aqueous-phase reaction between NH₃ and Si(OH)₃(OSiH₃) forming Si(OH)₃(NH₂) and SiH₃(OH), undissociated species, c = 1 mol/L, pure H2O as implicit solvent only by ωB97M-V/C-PCM//B3LYP-D4 (remark: checked against only a few measurements) => ΔrG(25 °C) 55.4 kJ/mol
GaN:Sn (P63mc, [Sn] = 1.2×10²¹ cm⁻³, 2.78% of Ga sites), periodically doped with neutral impurities, r2SCAN cell parameters from before doping, excluding SOC by HSE06 on r2SCAN geometries (remark: this method missed its lab check) => cc component of the optical mass tensor for undoped host bands rigidly filled to the same electron density 0.413 m0, basal-plane (⊥ c) electron conductivity mass of the pristine host under equivalent rigid-band n-type doping 0.465 m0
aqueous cleavage of the Si-C bond of Si(OH)3-CH2NH2 (a cluster model of a low-k film, as made or after a plasma) by HF2⁻, explicit solvation by 3 further H2O, 1 mol dm⁻³ etchant, by an associative mechanism by ωB97M-V/SMD//B3LYP-D4 (remark: this method missed its lab check) => G_rel of the reactant complex (RC) at 25 °C, with the infinitely separated reactants set to zero -18.4 kJ/mol, free energy of the Si–F bond-forming transition state TS1 relative to the isolated reactants at 25 °C 6.3 kJ/mol, ΔG(separated reactants → intermediate adduct) at 25 °C -8.3 kJ/mol, Gibbs energy at 25 °C of the second transition state, where the Si–C bond is cleaved and hydrogen is transferred, referenced to infinitely separated reactants 86.3 kJ/mol, relative free energy of the product complex (PC) at 25 °C, with the sum of the isolated reactants set to zero -121.2 kJ/mol
C on B's site beside a vacancy of N in free-standing monolayer h-BN by HSE06 hybrid DFT (remark: a lower bound, as the guest's own compounds aren't counted; not checked against measurements) => zero-charge formation energy under boron-rich conditions, with carbon from graphite 7.63 eV, zero-charge formation energy under nitrogen-rich conditions, with carbon from graphite 7.63 eV
gaseous PH2Me, name: methylphosphine by ωB97M-V//ωB97X-D3(BJ) => vertical ionization energy 9.66 eV
β-N₄Si₃, interstitial platinum, μ_tot(q = +1) = 1 μB, μ_tot(q = 0) = 0 μB by DD-r2SCAN (remark: other motions may carry the capture; the carrier changes its orbital on the way; one vibration describes it poorly; such barriers missed their lab check, and real ones can be far lower) => activation barrier for capture of an electron at charge +1, Marcus model 1.97 eV
low-density amorphous structure of InGaZnO₄ at 5.53 grams per cubic centimetre, H atom (neighbours Ga at 1.68 Å (which has 3 O), In at 1.92 Å (4 O); nearest O at 2.67 and 2.71 Å) at an O vacancy holding one H (charge 0; as H on metal; the missing O was bonded to 3 In and 1 Ga; nearest metals In at 1.9 Å, Zn at 2.1 Å, In at 2.3 Å, Ga at 3.0 Å and Ga at 3.5 Å) by HSE06 on r2SCAN geometries (remark: not checked against measurements; a learned potential made the glass; this form is never the stable one in HSE06) => ¹H a_iso 6.5 MHz, ¹H hyperfine interaction along the principal axis of weakest coupling 5.2 MHz, A_mid(¹H) (hyperfine principal value of intermediate magnitude) 5.5 MHz, ¹H HFCC (largest-magnitude principal component) 8.7 MHz
rupture of the silicon–oxygen bond of the low-k organosilicate model compound Si(CH₃)₃-OSiH₃ by H₃PO₄ in an aqueous medium, 3 extra explicit H2O, [etchant] = 1 M, direct route, no adduct by ωB97M-V/SMD//B3LYP-D4 (remark: this method missed its lab check) => G_rel of the reactant complex (RC) at 25 °C, with the infinitely separated reactants set to zero 26.8 kJ/mol, activation free energy with respect to the isolated reactants at 25 °C (Si–O scission with new Si–O bond formation and 3 H transfers) 104.7 kJ/mol, relative free energy of the product complex (PC) at 25 °C, with the sum of the isolated reactants set to zero 13.9 kJ/mol
oxygen vacancy near the Si₄O₅N₂/Si(001) interface, 3.4 Å into the a-Si₄O₅N₂ layer from interface 2, bonded to 2 Si, EF at EV(Si), reference: O₂ molecules by r2SCAN meta-GGA (remark: one site in one model; not checked against measurements) => E_form(q = +2) 7.82 eV, E_form(q = +1) 7.50 eV, E_form(q = 0) 6.05 eV
β-CSi, platinum substitutional on carbon, neutral point defects, number density 1·10²⁰ cm⁻³ by PBEsol (partly with r2SCAN force constants) + T-matrix and Boltzmann transport (remark: the same calculation in r2SCAN missed its lab check; from a small supercell, whose images affect the defect strongly) => 300 K lattice thermal conductivity with phonon MFPs boundary-limited to 20 nm 28.0 W/(m·K), 300 K lattice thermal conductivity with phonon MFPs boundary-limited to 100 nm 57.9 W/(m·K), 300 K lattice thermal conductivity with phonon MFPs boundary-limited to 1000 nm 85.5 W/(m·K)
gas-phase electron-impact dissociative ionization CrO₂(OH) + e⁻ → OH⁺ + CrO₂ + 2e⁻ by ωB97M-V//ωB97X-D3(BJ) (remark: not checked against measurements; the double hybrid and the other functionals disagree) => thermochemical reaction threshold ΔE(0 K) 16.82 eV
H-covered InP(001)-2×2, reaction Mg(C5H5)2(g) + H* → MgC5H5* + C5H6(g) (exchange with a surface group; the molecule's C atom bonds to the surface group's H atom, and the rest of the molecule stays on the surface) at a surface P atom, one H on each dimer, 1.39 nm² cell by ωB97M-V//r2SCAN+rVV10 (remark: not checked against measurements) => E_ads before reaction (negative = bound) -1.05 eV, energy change on going from the separated reactants to the separated products 0.13 eV, reaction energy excluding product desorption (separated reactants to adsorbed products) -0.42 eV, product desorption energy 0.55 eV
bond-breaking step that turns adsorbed SiClCH₃ into adsorbed SiCH₃ plus chlorine adatom on Ni/Si-terminated NiSi(111) by r2SCAN+rVV10//rev-vdW-DF2 (remark: the same calculation in rev-vdW-DF2 missed its lab check) => forward activation barrier from the adsorbed reactant 0.21 eV
Si(111):H, one H on each top Si atom, after substituting F for 5.2 H per nm², reaction H(surface) + HF(g) → F(surface) + H2(g), 1.15 nm² surface cell by RPBE//r2SCAN+rVV10 (remark: r2SCAN+rVV10 missed its lab check on metals) => mean energy change of the reaction on going from zero to this coverage -0.81 eV, mean energy change of the reaction on going from 2.6 nm⁻² to this coverage -0.79 eV
wurtzite AlN containing 20.8 at.% scandium relative to total cations, fully relaxed Al₃₈Sc₁₀N₄₈ supercell, one special quasi-random structure by r2SCAN+rVV10 => mean Z*⊥(Al), perpendicular to c 2.60 e, average Born effective charge of Al along the c axis 2.72 e, mean Z*⊥(Sc), perpendicular to c 2.98 e, average Born effective charge of Sc along the c axis 3.25 e, mean Z*⊥(N), perpendicular to c -2.68 e, average Born effective charge of N along the c axis -2.83 e
a free-standing (100) film of 6 cation layers cut from antipolar orthorhombic (Pbca) HfO2, indexed on a 10.0 × 5.2 × 5.0 Å cell, with 3 H2O taken up on each face per 26 Å² cell by LDA on r2SCAN+rVV10 geometries (remark: not checked against measurements) => E_rel w.r.t. monoclinic P21/c bulk and H₂O(g) at 0 K -252.7 meV per cation, bulk energy difference ΔE, parent phase minus monoclinic (P21/c) phase 28.9 meV per cation
Rh(111) under a methylated silica monolayer that faces it with 4 hydroxyl groups per Si8O12 cell, low-k dielectric model by RPBE+D4 (remark: not checked against measurements; an idealized interface; its dispersion energy is unsure) => work of adhesion, Wad 0.47 J/m^2
reaction Ti(N(CH3)2)2* + H* → Ti(N(CH3)2)* + HN(CH3)2* on Si/Ti-terminated Ti5Si3(0001) by harmonic transition-state theory on rev-vdW-DF2 (remark: this method missed its lab check on barriers; the program warned about an electronic state; the saddle is only one stage's, and another may be higher; DFT didn't follow the whole path) => lg(kf/s⁻¹) at 200 °C, site-normalised, unit coverages -9.4, lg(kf/s⁻¹) at 300 °C, site-normalised, unit coverages -5.3, lg(kf/s⁻¹) at 400 °C, site-normalised, unit coverages -2.4, common logarithm of the rate constant of the back reaction in s⁻¹ per site, at 300 °C and unit coverages 9.7
Pt(CH3C(O)CHC(CH2)O) adsorbed on Si-terminated PtSi(011) (axes b < a < c) by RPBE//rev-vdW-DF2 (remark: the same calculation in rev-vdW-DF2 missed its lab check) => formation energy w.r.t. Pt(s) + CH₄(g) + H₂O(g) + H₂(g) 5.93 eV
bare Ru(0001) surface, reaction Ru(tmm)(CO)3 → C7H5O3Ru* + H* (by C-H scission; Ru(tmm)(CO)3 = tricarbonyl(trimethylenemethane)ruthenium) at a full inhibitor layer of butylamine (bound by BuNH2 → C4H10N* + ½ H2; 2.5 per nm²), supercell area 1.57 nm², p_gas = 10 Pa by transition-state theory on rev-vdW-DF2//r2SCAN+rVV10 (remark: not checked against measurements; the inhibitors move aside, over an unknown barrier; with estimated vibrations) => Arrhenius activation energy of the reaction from the adsorbed state at 250 °C 0.38 eV, lg(k/s⁻¹) for the reaction starting from the adsorbed state, 250 °C 8.8, base-10 logarithm of the reverse rate coefficient in s⁻¹ at 250 °C 9.0, log10 γ (γ = reaction probability per collision) at 250 °C -4.8
gas-phase dissociative ionization e⁻ + TiCp(NH2) → TiCp + NH2⁺ + 2 e⁻ by CCSD(T)//ωB97X-D3(BJ) (remark: not checked against measurements; a ground state's spin is unsure) => thermochemical reaction threshold ΔE(0 K) 15.47 eV
clean RuAl(110) surface, C atom (bonded to 2 H and 2 C) of intact adsorbed CpH, adsorbed at a surface density of 1.00 × 10¹⁴ per cm² by RPBE ΔSCF on r2SCAN+rVV10 geometries (remark: not checked against measurements) => core-level C 1s binding-energy shift (relative to C bonded to 2 H and 2 C in gaseous CpH, after adding the adsorbate-free surface's work function) -1.92 eV
Mg-Ti co-doped wurtzite AlN with 8.33% Mg and 8.33% Ti on the cation sites, (0001) film, biaxial strain ε = -1%, one Al₄₀Mg₄Ti₄N₄₈ quasirandom cell, no domain walls by r2SCAN+rVV10 (remark: not checked against measurements) => elastic stiffness constant C11 384 GPa, elastic stiffness constant C12 155 GPa, elastic stiffness constant C13 117 GPa, elastic stiffness constant C33 341 GPa, elastic stiffness constant C44 107 GPa
OH-terminated α-cristobalite SiO₂(101) bearing 4.9 single Si–OH groups per square nanometer, C atom (in C2H6InO3; bonded to 3 H and O) of the adsorbed product of the step O-InMe2* + O3 → O-InMe(OOOMe)* (earlier: InMe3 binds at O-H and loses Me as CH4), adsorbed at a surface density of 0.61 × 10¹⁴ per cm² by PBEsol ΔSCF on r2SCAN+rVV10 geometries (remark: its lab check passed, but had no case like this; the product may have lower forms) => C 1s BE (vs. E_vac of the adsorbate-free surface, one-point calibration to experiment) 291.98 eV
neutral Fe atom interacting with a neutral Rh atom in vacuum, collision: head-on, energy: CM frame, electronic state: lowest found by scalar-relativistic CCSD(T) (remark: not checked against measurements) => closest-approach distance at 30 eV 1.240 Å, closest-approach distance at 100 eV 1.013 Å, closest-approach distance at 300 eV 0.804 Å, closest-approach distance at 1000 eV 0.601 Å, closest-approach distance at 3000 eV 0.424 Å
zinc-blende-type ZnO alloyed with Be at a cation fraction of 41.7%, fully relaxed Zn₂₈Be₂₀O₄₈ supercell, one special quasi-random structure by HSE06 on r2SCAN+rVV10 geometries (remark: not checked against measurements) => energy relative to the wurtzite-type (B4) structure -5.1 meV per formula unit
TeZn (F-43m), copper replacing zinc at the intrinsic stacking fault on the (111) plane, net charge -1 e by r2SCAN meta-GGA (remark: not checked against measurements) => dopant segregation energy at the site closest to the fault plane, taken from the side of the polar fault with the lower dopant energy, negative values meaning segregation is favored 0.032 eV, dopant segregation energy at the most favorable site near the fault, taken from the side of the polar fault with the lower dopant energy, negative values meaning segregation is favored 0.015 eV
O vacancy with 2 added H atoms near the amorphous HfO₂/amorphous In₃GaZn₂O₈ interface, 0.0 Å from interface 2 on the amorphous HfO₂ side by TASK (remark: one site in one model; one charge is only metastable; the glass itself may hold the carrier; includes a wider rearrangement of the stack; the same calculation in HSE06 missed its lab check) => defect level (+2/0) above EV of a-In₃GaZn₂O₈ 2.59 eV
sapphire (Al₂O₃), chromium substitutional on aluminum, charge 0, spin 3/2, about C3 symmetry, nucleus: Al with 6 O at 1.84 to 1.98 Å, 3.26 Å from the atom with the most spin, mean of 3 alike by r2SCAN on HSE06 geometries => quadrupole coupling constant CQ(²⁷Al) 2.09 MHz, atomic spin population (Voronoi partitioning) 0.003 electrons
Rh(111) with its terrace covered by 1.0 F per nm², etch step *RhF2 + *F → RhF3(g) (the Rh is an adatom, and takes F from the terrace), 0.99 nm² surface cell by rev-vdW-DF2//r2SCAN+rVV10 (remark: not checked against measurements; its electronic state is in doubt; r2SCAN+rVV10's magnetism here may be an artefact) => surface reaction energy before product desorption 0.48 eV, ΔE_rxn with the product adsorbed in its lowest-energy form found 0.05 eV
freestanding (010)-oriented monoclinic Hf₀.₅Zr₀.₅O₂ (P21/c) thin film with a thickness of 6 cation layers, alternating Hf and Zr planes, -1.5% biaxial strain, clean surfaces by PBEsol on r2SCAN+rVV10 geometries (remark: not checked against measurements) => specific surface energy (mean of both faces, relative to the equally strained crystal) 1.37 J/m^2, excess energy over the strain-free bulk monoclinic polymorph (P21/c) 379.8 meV per cation, energy of the corresponding bulk at the same strain with respect to unstrained monoclinic (P21/c) bulk 11.6 meV per cation, vacuum-level difference ΔE_vac between the two sides (absolute value) 0.03 eV
perovskite-structured LaAlO₃, (001) film at +3% biaxial strain, space group Imma, pseudocubic axes a ≤ b by PBEsol on r2SCAN+rVV10 geometries (remark: not checked against measurements) => average Born effective charge of O along the a axis -2.48 e, avg. O Born effective charge (BEC, bb component) -2.48 e, avg. O Born effective charge (BEC, cc component) -2.39 e